a-InGaZnO$_{4}$ (cooling rate 3 K/ps), O atom (neighbours Ga at 1.85 Å (which has 4 O), Zn at 2.03 Å (4 O), Zn at 2.07 Å (4 O), Zn at 2.09 Å (4 O)), defect-free, melt-quenched sample 4, broadened by 1 eV, energy scale aligned to the experimental peak of ZnO by r2SCAN with half a core hole (remark: such values missed their lab check; a learned potential made the glass) => oxygen K-edge XAS onset (0.25 Mb cross-section threshold) 532.59 eV, intensity-weighted mean energy of the O K-edge absorption (528–548 eV) 538.78 eV, O K-edge XANES peak energy (peak 1 of 2) 536.1 eV, energy position of oxygen K-edge XANES peak 2 of 2 538.4 eV
gaseous MoF4 by PBE0-D3(BJ) => dipole moment 0.02 D, energy of the highest occupied molecular orbital -7.46 eV, calculated ΔE$_{HOMO}$-LUMO 4.89 eV, E$_{ZPE}$ 19.9 kJ mol⁻¹, standard molar entropy S°_m(298 K) 343 J/(mol K), harmonic frequency of the strongest IR band 685 cm^-1
wurtzite AlN with In on 33.3% of the cation sites, (0001) film at +2% biaxial strain, one quasi-random Al32In16N48 cell by DFT-PBEsol (remark: the same calculation in r2SCAN+rVV10 missed its lab check) => optical dielectric constant normal to the c-axis 5.59, high-frequency dielectric constant parallel to the c axis 5.82
one He atom on free-standing graphene with a ten-atom hole (two fused rings) whose 8 rim atoms each carry one H, at the penetration transition state by r2SCAN+rVV10 => perpendicular distance to the sheet mid-plane 0.00 angstrom, off-center distance from the middle of the defect, parallel to the surface 0.00 angstrom, Bader charge q on the He atom -0.01 e, distance from the guest He to the nearest H atom in the sheet 2.16 angstrom, pore dilation (average lateral displacement of the closest sheet atoms away from the guest species) 0.01 angstrom, maximum displacement of the membrane atoms 0.03 angstrom
Si0.5Ge0.5(100), with OH on each dimer's Si and H on its Ge, on alternate sides of the row, surface O atom (bonded to Si, and to Hf of the adsorbate; level with the adsorbate-free surface's top heavy atom) beside the adsorbed product of the step O-H* + HfCl4 → O-HfCl3* + HCl, coverage 0.82 per nm² by HSE06 ΔSCF on r2SCAN+rVV10 geometries (remark: its lab check passed, but had no case like this; one random arrangement of the alloy; the product may have lower forms) => E$_{B}$(O 1s) (adsorbate-free surface E$_{vac}$ = 0, calibrated to one experimental line) 536.12 eV
gas-phase electron-impact dissociative ionization e + ZrF$_{3}$(OH) → ZrF$_{3}$⁺ + OH + 2e by PBE0-D3(BJ)//ωB97X-D3(BJ) (remark: not checked against measurements) => 0 K thermochemical limit for the reaction 13.30 eV
cubic W [Im$\bar{3}$m] by DFT-r2SCAN (remark: not checked against measurements) => ballistic conductance per cross-sectional area of the bulk crystal for [011] transport at room temperature 0.791 ×10¹⁵ S/m²
baddeleyite-type HfO$_{2}$, Si at the Hf position, charge 0, C1 symmetry, local vibrational mode: the 2nd highest of 2, mainly a stretch of O-Si by DFT-r2SCAN (remark: may lie within the host's longitudinal optical band) => mode kinetic energy fraction on O at 1.66 Å from the defect's Si 0.58, mode kinetic energy fraction on the defect Si 0.23, mode kinetic energy fraction on O at 1.72 Å from the defect's Si 0.04
cubic Ta [Im$\bar{3}$m], substitutional Pd by DFT-PBEsol (remark: this method missed its lab check) => diagonal component of the isotropic elastic dipole tensor, P$_{11}$ = P$_{22}$ = P$_{33}$ (positive for lattice expansion) -4.7 eV
cubic MgO [Fm$\bar{3}$m], Cu at the Mg position, q = -1, without phonon-carrier scattering by PBEsol (partly with r2SCAN force constants) + T-matrix and Boltzmann transport (remark: the same calculation in r2SCAN missed its lab check on dopants that give free carriers; the defect's scattering is probably a little low) => defect concentration n$_{d}$ that lowers κ$_{L}$ by 10% at room temperature 3.7e+19 cm^-3, defect concentration n$_{d}$ that lowers κ$_{L}$ by 50% at room temperature 5.7e+20 cm^-3
amorphous In-Ga-Zn oxide (In:Ga:Zn = 1:2:1), 18 In atoms, defect-free, quenched sample 3 by LAK on r2SCAN geometries (remark: such values missed their lab check, which had only other elements; a learned potential made the glass) => mean absolute ¹¹⁵In quadrupolar coupling constant C_Q over all sites 218 MHz, magnitude of the ¹¹⁵In quadrupole coupling constant C_Q averaged over the 7 atoms with 5 O nearest neighbors 216 MHz, magnitude of the ¹¹⁵In quadrupole coupling constant C_Q averaged over the 11 atoms with 6 O nearest neighbors 220 MHz
a 5-layer stack of WS2 in AbA BcB AbA BcB CbC stacking, sites lettered from the bottom, anions in capitals by HSE06 on r2SCAN+rVV10 geometries (remark: not checked against measurements) => calculated E$_{g}$ 1.69 eV
antipolar orthorhombic Pbca ZrO$_{2}$ with a titanium cation fraction of 9.38%, relaxed lattice parameters and positions (zero stress), one Zr$_{29}$Ti$_{3}$O$_{64}$ SQS, no configurational averaging by HSE06 on r2SCAN+rVV10 geometries (remark: not checked against measurements) => highest occupied level relative to that of the polar Pca2_1 phase, aligned at the anions -0.09 eV, CBO with respect to the polar Pca21 phase, aligned at the anions -0.20 eV
AlH$_{2}$[MeC(NMe)2] on the Ir(111) surface, Me-amd: N,N'-dimethylacetamidinate by RPBE//rev-vdW-DF2 (remark: the same calculation in rev-vdW-DF2 missed its lab check; a bond is so stretched that an adsorbate may be little more than its pieces) => E$_{ad}$ (negative = bound) -3.14 eV, formation energy w.r.t. Al(s) + CH$_{4}$(g) + NH$_{3}$(g) + H$_{2}$(g) 1.85 eV
hydroxylated α-Al2O3(0001), with 15.3 bridging OH per nm², reaction O-HfCl3* + H2O → O-HfCl2(OH)* + HCl (co-reactant's ligand exchange; following O-H* + HfCl4 → O-HfCl3* + HCl; the grafted Hf is bonded to one O and two OH of the surface), 1.37 nm² cell by r2SCAN+rVV10 => r(Hf-O), bond formed, in the product geometry 1.97 angstrom
*CH$_{3}$C → *CH$_{2}$C + *H on the Si/Ti-terminated Ti$_{5}$Si$_{3}$(0001) facet by optB88-vdW//rev-vdW-DF2 (remark: the same calculation in rev-vdW-DF2 missed its lab check; the program warned about an electronic state; the barrier may be too low, as DFT didn't follow the whole path) => barrier height from the adsorbed reactant to the transition state 0.83 eV